Formula; System; Theory; Remark; Result
interstitial hydrogen in amorphous In2O3; no. of sampled sites that can trap electrons: 28, Fermi level position: CBM; HSE; a learned potential made the glass; proportion of sites with equilibrium charge state +1 100 %
gaseous CH2NHMe; name: methylaminomethyl radical; r²SCAN-D4//ωB97X-D3(BJ); "not checked against measurements; more diffuse functions might bind the anion more; the ion is at best metastable"; anion vertical detachment energy -0.08 eV
gas-phase DEA channel TaF5(AsH3) + e⁻ → TaF4(AsH3)⁻ (as loosely bound fragments) + F; -; B2GP-PLYP-D3(BJ)//ωB97X-D3(BJ); not checked against measurements; thermochemical threshold at 0 K 4.51 eV
Si(111) capped by a monolayer of H, one on each topmost Si; "etch step (*Si)2Si(OH)2 + H2O(g) + NH3(g) → (*Si)Si(OH)3 + *SiH + NH3(g) (H2O breaking the Si-Si back bond, with NH3 as the proton's relay; once the site has reacted with 1 H2O), surface area of 1.15 nm² per cell"; r²SCAN+rVV10; -; "d_Si-O (new bond, product) 1.64 Å; d_Si-H (new bond, product) 1.47 Å"